[r2SCAN-D4//ωB97X-D3(BJ)] gas-phase dissociation TaF5(NHMe2) → TaF5 + HNMe2 (remark: not checked against measurements): ΔE_diss(0 K) = 1.47 eV
[PBE0-D3(BJ)//ωB97X-D3(BJ)] the gas-phase dissociation RuEt(CO)2 → Ru(CO)2 + C2H5 (remark: not checked against measurements): ΔE_diss(0 K) = 2.55 eV
[B2GP-PLYP-D3(BJ)//ωB97X-D3(BJ)] gas-phase diatomic SeO dissociating to Se + O (remark: not checked against measurements): ΔE_diss(0 K) = 4.34 eV
[ωB97M-V//ωB97X-D3(BJ)] gas-phase dissociation CH2C≡CH → C2H + CH2, parent molecule: propargyl radical (remark: not checked against measurements): ΔE_diss(0 K) = 6.44 eV
[ωB97M-V//ωB97X-D3(BJ)] the gas-phase dissociation Co(SiH3)(CO)3 → Co(SiH3)(CO)2 + CO (remark: not checked against measurements; far from the other functionals; the double hybrid and the other functionals disagree; a ground state's spin is unsure): ΔE_diss(0 K) = 1.14 eV
[ωB97M-V//ωB97X-D3(BJ)] cleavage of the IrF4–O bond in gas-phase IrOF4 (remark: not checked against measurements): ΔE_diss(0 K) = 2.44 eV
[B2GP-PLYP-D3(BJ)//ωB97X-D3(BJ)] gas-phase dissociation ZnEt(iPr) → ZnEt + iPr (remark: not checked against measurements): ΔE_diss(0 K) = 2.54 eV
[CCSD(T)//ωB97X-D3(BJ)] cleavage of the SnCl(C2H4)–Cl bond in gas-phase SnCl2(C2H4) (remark: not checked against measurements): ΔE_diss(0 K) = 3.75 eV
[ωB97M-V//ωB97X-D3(BJ)] cleavage of the SiCl2(OAc)–Cl bond in gas-phase SiCl3(OAc) (remark: not checked against measurements): ΔE_diss(0 K) = 4.83 eV
[r2SCAN-D4//ωB97X-D3(BJ)] gas-phase dissociation ZnMe(CH2SiMe3) → ZnMe + CH2SiMe3 (remark: not checked against measurements): ΔE_diss(0 K) = 2.99 eV
[CCSD(T)//ωB97X-D3(BJ)] gas-phase diatomic VCl dissociating to V + Cl (remark: not checked against measurements; a ground state's spin is unsure): ΔE_diss(0 K) = 4.14 eV
[PBE0-D3(BJ)//ωB97X-D3(BJ)] gas-phase dissociation MoCl(PMe3)2 → Mo(PMe3)2 + Cl (remark: not checked against measurements): ΔE_diss(0 K) = 5.12 eV
[r2SCAN-D4//ωB97X-D3(BJ)] gas-phase dissociation BMe(NMe2)2 → BMe(NMe2) + NMe2 (remark: not checked against measurements): ΔE_diss(0 K) = 4.24 eV
[CCSD(T)//ωB97X-D3(BJ)] cleavage of the VCl3–I bond in gas-phase VCl3I (remark: not checked against measurements; some of this molecule's thresholds have a large triples correction): ΔE_diss(0 K) = 1.85 eV
[ωB97M-V//ωB97X-D3(BJ)] gas-phase dissociation SiH3(NMe2) → SiH3 + NMe2 (remark: not checked against measurements): ΔE_diss(0 K) = 3.83 eV
[B2GP-PLYP-D3(BJ)//ωB97X-D3(BJ)] the gas-phase dissociation MoClBr2 → MoBr2 + Cl (remark: not checked against measurements): ΔE_diss(0 K) = 3.98 eV
[ωB97M-V//ωB97X-D3(BJ)] gas-phase dissociation Me2O → CH2OMe + H, parent molecule: dimethyl ether (remark: not checked against measurements): ΔE_diss(0 K) = 4.05 eV
[CCSD(T)//ωB97X-D3(BJ)] gas-phase dissociation GeCl(OEt) → Ge(OEt) + Cl (remark: not checked against measurements): ΔE_diss(0 K) = 4.27 eV
[r2SCAN-D4//ωB97X-D3(BJ)] gas-phase dissociation HfCpMe → HfMe + Cp (remark: not checked against measurements): ΔE_diss(0 K) = 4.36 eV
[B2GP-PLYP-D3(BJ)//ωB97X-D3(BJ)] cleavage of the WOBr–O bond in gas-phase WO2Br (remark: not checked against measurements): ΔE_diss(0 K) = 7.31 eV
[ωB97M-V//ωB97X-D3(BJ)] gas-phase dissociation SnMe2(OH)2 → SnMe2(OH) + OH (remark: not checked against measurements): ΔE_diss(0 K) = 4.05 eV
[ωB97M-V//ωB97X-D3(BJ)] the gas-phase dissociation Ni(C2Me2)(CO)2 → Ni(C2Me2)(CO) + CO, C2Me2: 2-butyne (remark: not checked against measurements): ΔE_diss(0 K) = 1.51 eV
[PBE0-D3(BJ)//ωB97X-D3(BJ)] gas-phase dissociation Ru(EtCp)Me(CO) → RuMe(CO) + EtCp (remark: not checked against measurements): ΔE_diss(0 K) = 3.67 eV
[PBE0-D3(BJ)//ωB97X-D3(BJ)] cleavage of the TeCl–Cl bond in gas-phase TeCl2 (remark: not checked against measurements): ΔE_diss(0 K) = 2.56 eV